First-principles data

When In4Co (I4/mmm) is calculated with HSE12s, the mean density of states in a window of roughly ±0.2 eV centred on EF is 0.418 states/eV per atom.
When InZr4B2S (P-6m2) is calculated with DFT (r2SCAN), the mean density of states in a window of roughly ±0.2 eV centred on EF is 0.434 states/eV per atom.
When Ti3Ru (Immm) is calculated with r2SCAN+D3(BJ)+SOC, the mean density of states in a window of roughly ±0.2 eV centred on EF is 0.992 states/eV per atom and the mean Fermi speed is 2.807 10⁵ m/s.
When MoZrTa2C4 (Pmmm) is calculated with BEEF-vdW, the mean density of states in a window of roughly ±0.2 eV centred on EF is 0.368 states/eV per atom.
When TaNbRu4Ni2 (I4/mmm) is calculated with DFT (r2SCAN), the mean density of states in a window of roughly ±0.2 eV centred on EF is 0.791 states/eV per atom.
We ran hybrid DFT (HSE06) on GaPtSc (P63/mmc) (keeping the TiPtGa lattice) and found that its mean density of states in a window of roughly ±0.2 eV centred on EF is 0.253 states/eV per atom.
When Ti2TaN3 (R32) is calculated with DFT (r2SCAN), the mean density of states in a window of roughly ±0.2 eV centred on EF is 0.752 states/eV per atom, the Drude ħω_p (rms average over x, y and z) is 4.447 eV, the basal-plane Drude plasma energy ħω_p is 4.790 eV, the c-axis unscreened plasma energy is 3.667 eV, the mean ρ0 × λ over crystal directions is 8.764 10⁻¹⁶ Ω m² and the ab-plane ρ × λ is 7.353 10⁻¹⁶ Ω m².
When Zn2Rh3Sb (P-3m1) ([11-20] axis strained by +3%, remaining dimensions unchanged) is calculated with hybrid DFT (HSE06), the mean density of states in a window of roughly ±0.2 eV centred on EF is 0.347 states/eV per atom, the strain energy Es is 11.34 meV/atom and the uniaxial stress (tension positive) is 8.052 GPa.
When GaRu3Sc2 (Cmmm) (keeping the Sc2Ru3Sn lattice) is calculated with r2SCAN+SOC, the mean density of states in a window of roughly ±0.2 eV centred on EF is 0.939 states/eV per atom.
We ran OFR2 on ZnSr2Ba (P4mm) and found that its mean density of states in a window of roughly ±0.2 eV centred on EF is 1.105 states/eV per atom.
When CuNbHf (P4/nmm) is calculated with DFT-PBEsol, the mean density of states in a window of roughly ±0.2 eV centred on EF is 0.796 states/eV per atom, the Hill-averaged shear modulus GH is 58.98 GPa, the VRH-averaged elastic modulus E is 156.5 GPa, the elastic tensor component C11 is 214.8 GPa, the elastic tensor component C12 is 109.6 GPa and the elastic tensor component C13 is 117.1 GPa.
When ordered W1.5Mo0.5Co (Fmm2) is calculated with DFT-PBEsol, the mean density of states in a window of roughly ±0.2 eV centred on EF is 0.872 states/eV per atom, the Hill-averaged shear modulus GH is 149.3 GPa, the VRH-averaged elastic modulus E is 386.7 GPa, the Drude ħω_p (rms average over x, y and z) is 3.678 eV, the mean ρ0 × λ over crystal directions is 10.59 10⁻¹⁶ Ω m² and the isotropic Poisson ratio (VRH) is 0.295.
We ran rev-vdW-DF2 on In3PtPd2 (P-3m1) and found that its mean density of states in a window of roughly ±0.2 eV centred on EF is 0.396 states/eV per atom.
When AuZr4Ge (I422) is calculated with hybrid DFT (HSE06), the mean density of states in a window of roughly ±0.2 eV centred on EF is 0.957 states/eV per atom, the Hill-averaged shear modulus GH is 29.75 GPa, the VRH-averaged elastic modulus E is 82.71 GPa, the elastic tensor component C11 is 151.6 GPa, the elastic tensor component C12 is 122.7 GPa and the elastic tensor component C13 is 106.0 GPa.
We ran hybrid DFT (HSE06) on Ag3AuCa (I4mm) and found that its mean density of states in a window of roughly ±0.2 eV centred on EF is 0.357 states/eV per atom.
We ran hybrid DFT (HSE06) on 1T-palladium diselenide (under +2.25% shear between [0001] and [1-100]) and found that its mean density of states in a window of roughly ±0.2 eV centred on EF is 0.294 states/eV per atom, its mean Fermi speed is 4.993 10⁵ m/s, its strain energy Es is 0.372 meV/atom and its τ_shear is 0.345 GPa.
When InZn2Hf3 (P4/mmm) (under uniaxial strain of -0.5% in the [001] direction) is calculated with hybrid DFT (HSE06), the mean density of states in a window of roughly ±0.2 eV centred on EF is 0.639 states/eV per atom, the strain energy Es is 0.207 meV/atom and the uniaxial stress (tension positive) is -0.434 GPa.
When hexagonal Sb2Te (P-3m1) (under uniaxial strain of -1.6% in the [1-100] direction) is calculated with r2SCAN+D3(BJ), the mean density of states in a window of roughly ±0.2 eV centred on EF is 0.075 states/eV per atom, the strain energy Es is 1.262 meV/atom and the uniaxial stress (tension positive) is -0.770 GPa.
We ran optB88-vdW on Rh2Ge (P-62m) and found that its mean density of states in a window of roughly ±0.2 eV centred on EF is 0.865 states/eV per atom.
We ran SCAN on MoZrN (P4/nmm) and found that its mean density of states in a window of roughly ±0.2 eV centred on EF is 0.392 states/eV per atom.
Experimentally, SrFeO3 (Pm-3m) has an ordered moment of 2.7 μB (cubic perovskite, for Fe, 77 K, stoichiometric, helical order). When cubic perovskite SrFeO3 (Pm-3m) is calculated with DFT (LDA), the mean density of states in a window of roughly ±0.2 eV centred on EF is 0.238 states/eV per atom, the spin polarization near the Fermi level is -32.73 % and the largest on-site spin moment is 2.646 μ_B.
When Au5Ag (Cmmm) (+1% uniaxial strain along [010], other dimensions held) is calculated with DFT-PBEsol, the mean density of states in a window of roughly ±0.2 eV centred on EF is 0.277 states/eV per atom, the strain energy Es is 0.927 meV/atom and the uniaxial stress (tension positive) is 1.861 GPa.
We ran DFT-PBEsol on WMnFeAl (F-43m) (+1% biaxial strain in the (001) plane) and found that its mean density of states in a window of roughly ±0.2 eV centred on EF is 0.262 states/eV per atom, its mean Fermi speed is 2.174 10⁵ m/s, its strain energy Es is 3.811 meV/atom and its average in-plane stress (tensile positive) is 4.933 GPa.
When MoZrC2 (R3m) is calculated with DFT-PBEsol, the mean density of states in a window of roughly ±0.2 eV centred on EF is 0.691 states/eV per atom.